Simulation summary

compound & system & method & remark & 0 K thermochemical threshold energy [eV] \\
\hline
gas-phase dipolar dissociation e⁻ + Fe(OH) → Fe⁺ + OH⁻ + e⁻ & - & B2GP-PLYP-D3(BJ)//ωB97X-D3(BJ) & not checked against measurements; a ground state's spin is unsure & 9.39 \\
gas-phase dissociative electron attachment e⁻ + Ni(dmamp)2 → Ni(dmamp) + dmamp⁻ & dmamp: 1-dimethylamino-2-methyl-2-propoxo & r²SCAN-D4//ωB97X-D3(BJ) & not checked against measurements & 2.83 \\
F⁺ fragment ion production via e⁻ + SnF(NH$_{2}$)$_{2}$ → Sn(NH$_{2}$)$_{2}$ + F⁺ + 2e⁻ in the gas phase & - & ωB97M-V//ωB97X-D3(BJ) & not checked against measurements & 20.56 \\
the gas-phase dissociative electron attachment e⁻ + Ge(OEt) → Ge⁻ + OEt & - & r²SCAN-D4//ωB97X-D3(BJ) & not checked against measurements; a structure keeps a stray imaginary mode & 2.15 \\